DFT results

compound & space group & case & functional & result & measured \\
\hline
β-GeS2 & P21/c & - & r²SCAN+rVV10 & density 2.93 g/cm³; energy above competing phases 8 meV/atom; cohesive energy 3.80 eV/atom & density = 2.89 g/cm³ (high-temperature form, single crystal, measured density); GeS2 (phase not stated): cohesive energy = 3.63 eV per atom (heats of formation) \\
MnSiAs2O6 & P-1, #2 & - & r²SCAN+U & density 3.53 g/cm³; energy above competing phases 10 meV/atom & - \\
CuPdVO6 & P2_1/m, #11 & - & r²SCAN & density 4.65 g/cm³; energy above competing phases 142 meV/atom; cohesive energy 4.47 eV/atom & - \\
Ta5B2C4 & P-6m2, #187 & - & r²SCAN & density 13.95 g/cm³; energy above competing phases 19 meV/atom; cohesive energy 8.20 eV/atom; states at Fermi level 0.28 per eV per atom & - \\
Zn4N2BrCl & I-42m, #121 & - & r²SCAN & density 5.03 g/cm³; energy above competing phases 105 meV/atom; cohesive energy 2.74 eV/atom & - \\
Rb3Ga5As14 & P23 & - & r²SCAN+rVV10 & density 4.99 g/cm³; energy above competing phases 191 meV/atom; cohesive energy 2.97 eV/atom & - \\
Pr2Ru3Ge5 & P4/mnc, #128 & - & GGA-PBEsol & density 8.87 g/cm³; states at Fermi level 0.31 per eV per atom & - \\
HfGaSn & Cmcm, #63 & no spin & r²SCAN & density 10.07 g/cm³; cohesive energy 4.43 eV/atom; states at Fermi level 0.492 per eV per atom & - \\